Simulation summary

* Pca2_1 ZrO2 (111) slab in vacuum (5 cation layers), P ∥ c, 1 HF(ads) per face, 46 Å² cell: PBEsol on r2SCAN+rVV10 geometries (remark: not checked against measurements; includes the effect of the field from its faces' net charge; it may have no barrier to the lower form; only metastable) excess energy per surface area (mean of both faces, relative to the crystal and free HF at 0 K) 0.619 J/m², energy relative to the bulk monoclinic (P21/c) phase and free HF at 0 K 229.1 meV per cation, energy change from the bare film (per HF taken up, negative if favorable) -1.919 eV
* a free-standing (111) film of 5 cation layers cut from polar orthorhombic (Pca21) HfO2, polar axis c, with 4 × (O replaced by 2 F) on each face per 45 Å² cell: r2SCAN+rVV10 (remark: not checked against measurements; includes the effect of the field from its faces' net charge) excess energy per surface area (mean of both faces, relative to the crystal and free HF and H2O at 0 K) -0.895 J/m², energy relative to the bulk monoclinic (P21/c) phase and free HF and H2O at 0 K -206.3 meV per cation, energy change from the bare film (per O replaced by 2 F, taking up HF and giving off H2O, negative if favorable) -1.863 eV